DFT results

Crystal	Space group	Method	Result
LiMgPtSb	F4̄3m	r²SCAN	absorption of a small sphere in water (400 to 700 nm) 10 μm²/μm³; absorption of a small sphere in water (700 to 1350 nm) 4.7 μm²/μm³
K₄CuZn₃F₁₂	Im3̄m	r²SCAN	formation energy -2.71 eV per atom
Li2NbO2N	C2/c	r²SCAN	distance to the next valence band 0.45 eV
SrMnGe	P4/nmm	r²SCAN	shear modulus 35.8 GPa; Young's modulus 85.5 GPa; Poisson ratio 0.20; density 4.94 g/cm³; hydrostatic bulk modulus 46.2 GPa; universal anisotropy index 0.56
CaRh₂	Fd3̄m	r²SCAN	shear modulus 51.2 GPa; Young's modulus 137 GPa; Poisson ratio 0.33; density 7.74 g/cm³; hydrostatic bulk modulus 137 GPa; universal anisotropy index 0.21
Ca₃La₂UP₆	C2/m	r²SCAN+rVV10	electron density of states mass 9.2 m_e; effective density of conduction states at 300 K 7e+20 per cm³; distance to the next conduction band 0.12 eV; hole mass 1.1 m_e; hole density of states mass 1.8 m_e; effective density of valence states at 300 K 6.1e+19 per cm³
Y₂UO₆	Immm	r²SCAN	volume 12.5 Å³ per atom
AlAsS₄	P4̄2c	r²SCAN+rVV10	electron effective mass 1.30 electron masses
KPuGe₂Br₈	P1̄	r²SCAN+rVV10	energy above hull 67 meV/atom; cohesive energy 3.26 eV/atom; density 4.34 g/cm³; formation energy with spin-orbit coupling -1.197 eV/atom
Sr₂V₃O₈	C2/m	r²SCAN+U	electron mass (at 7° from c) 1.8 m_e; electron mass (along b) 2.5 m_e; electron mass (at 7° from the normal to the bc plane) 7.0 m_e
C₁₆H₂₆N₂O₇	P1	r²SCAN+rVV10 shifted to the HSE06 gap	onset of direct absorption at 1 per μm 5.42 eV; calculated onset above band gap 0.03 eV; onset of direct absorption at 10 per μm 5.74 eV; direct absorption at 589 nm 0.00 per μm; efficiency of an ideal solar cell 0.5 μm thick by direct absorption 0.0 %
Na4Er3BiS8	R-3m	r²SCAN	electron mass (in the ab plane) 0.63 m_e; electron mass (along c) 0.88 m_e